Crystal; Symmetry; System; Method; Result
tetragonal Bi2GeS; No. 122; keeping the Tl2GeS lattice; DFT-PBEsol; lowest optical phonon at the zone centre (negative if imaginary) -102.3 cm⁻¹
trigonal Ga3PSb2; No. 156; -; DFT (r2SCAN); lowest optical phonon at the zone centre (negative if imaginary) 32.62 cm⁻¹
LaAl2Si2; P-3m1; +1% biaxial strain in the (0001) plane; PET-MAD-S 1.6 (machine-learned potential); lowest optical phonon at the zone centre (negative if imaginary) 122.2 cm⁻¹
orthorhombic Ge3Se; No. 63; -; DFT (r2SCAN); lowest optical phonon at the zone centre (negative if imaginary) 37.87 cm⁻¹
tetragonal CsMg4PAs2; No. 123; -; DFT (LDA); lowest optical phonon at the zone centre (negative if imaginary) 46.78 cm⁻¹
trigonal ordered Cd0.75Zn0.25S0.75Te0.25; No. 156; -; Stillinger-Weber (force field); lowest optical phonon at the zone centre (negative if imaginary) 47.67 cm⁻¹
trigonal SrMg2H6; No. 162; -2.25% biaxial strain in (11-20), no Poisson relaxation; HISS; lowest optical phonon at the zone centre (negative if imaginary) 89.64 cm⁻¹
1T-TiS2; -; -; DFT (LDA); lowest optical phonon at the zone centre (negative if imaginary) 197.8 cm⁻¹
trigonal ordered ZnS0.8Te0.2; No. 156; -; hybrid DFT (HSE06); lowest optical phonon at the zone centre (negative if imaginary) 23.62 cm⁻¹
Sb2Se2Te; R-3m; -; r²SCAN+D3(BJ); lowest optical phonon at the zone centre (negative if imaginary) 52.70 cm⁻¹
rhombohedral ZnSe; No. 160; -; DFT-PBEsol; lowest optical phonon at the zone centre (negative if imaginary) 47.97 cm⁻¹
chalcopyrite AgGaTe2; -; -; PET-OMat-S (machine-learned potential); lowest optical phonon at the zone centre (negative if imaginary) 28.74 cm⁻¹
orthorhombic YPd; No. 63; -; BEEF-vdW; lowest optical phonon at the zone centre (negative if imaginary) 87.76 cm⁻¹
monoclinic Al4N3P; No. 6; -; PET-MAD-S 1.6+D3(BJ) (machine-learned potential); lowest optical phonon at the zone centre (negative if imaginary) 181.3 cm⁻¹
trigonal GaAlNP; No. 156; -; DFT-PBEsol; lowest optical phonon at the zone centre (negative if imaginary) 109.3 cm⁻¹
trigonal Cd4Mg2Se5Te; No. 156; at 0.5 GPa; SevenNet-0 (machine-learned potential); lowest optical phonon at the zone centre (negative if imaginary) 20.91 cm⁻¹
orthorhombic ordered Ga0.25Al0.75Sb0.75As0.25; No. 25; under biaxial strain of +0.75% in the (100) plane; PBE0-1/3; lowest optical phonon at the zone centre (negative if imaginary) 67.97 cm⁻¹
monoclinic ordered SnS0.2Te0.8; No. 12; -; DFT (r2SCAN); lowest optical phonon at the zone centre (negative if imaginary) -72.58 cm⁻¹
tetragonal CuAl2AsS2; No. 119; keeping the CuGa2AsS2 lattice; DFT-PBEsol; lowest optical phonon at the zone centre (negative if imaginary) 75.78 cm⁻¹
monoclinic IrN2; No. 14; under biaxial strain of +1.2% in the (010) plane; hybrid DFT (HSE06); lowest optical phonon at the zone centre (negative if imaginary) 179.3 cm⁻¹
rhombohedral In3Ga2Al2Sb7; No. 160; -; DFT (r2SCAN); "lowest optical phonon at the zone centre (negative if imaginary) 23.77 cm⁻¹; mean lattice thermal conductivity at 300 K 12.80 W/(m K); lattice thermal conductivity across the c axis at 300 K 14.98 W/(m K); lattice thermal conductivity along the c axis at 300 K 8.453 W/(m K); mean lattice thermal conductivity at 300 K with a single isotope of each element 12.97 W/(m K)"
MoPd3; R-3m; +6.75% shear strain between [1-100] and [11-20]; hybrid DFT (HSE06); lowest optical phonon at the zone centre (negative if imaginary) 64.78 cm⁻¹
tetragonal Bi3O4I; No. 123; -; DFT (r2SCAN); "lowest optical phonon at the zone centre (negative if imaginary) 52.45 cm⁻¹; mean electronic relative permittivity 6.609; long-wavelength refractive index (mean over directions) 2.571; birefringence (extraordinary less ordinary index) -0.181"
8H-ZnS; -; under biaxial strain of -3.6% in the (10-10) plane; Stillinger-Weber (force field); lowest optical phonon at the zone centre (negative if imaginary) 42.50 cm⁻¹
PtIn2; Fm-3m; +3% shear strain between [110] and [001]; SevenNet-l3i5 (machine-learned potential); lowest optical phonon at the zone centre (negative if imaginary) 109.7 cm⁻¹
tetragonal ZrTi2AgN; No. 123; -; DFT (LDA); lowest optical phonon at the zone centre (negative if imaginary) 121.1 cm⁻¹
monoclinic YAgSn2S4; No. 10; -; PET-OMat-S (machine-learned potential); lowest optical phonon at the zone centre (negative if imaginary) -29.79 cm⁻¹
hexagonal RbAlSi; No. 187; keeping the CsAlSi lattice; DFT (r2SCAN); lowest optical phonon at the zone centre (negative if imaginary) 64.70 cm⁻¹
Y2C electride; R-3m; +1.6% biaxial strain in the (0001) plane; BEEF-vdW; lowest optical phonon at the zone centre (negative if imaginary) 123.8 cm⁻¹
tetragonal LuNi2Si2; No. 139; under uniaxial strain of -1% in the [100] direction; DFT (r2SCAN); lowest optical phonon at the zone centre (negative if imaginary) 139.7 cm⁻¹
orthorhombic TiHf2; No. 65; -; PET-OMat-S (machine-learned potential); lowest optical phonon at the zone centre (negative if imaginary) -65.56 cm⁻¹
CoPdNi4; Cmmm; -; PET-OMat-S (machine-learned potential); lowest optical phonon at the zone centre (negative if imaginary) 146.3 cm⁻¹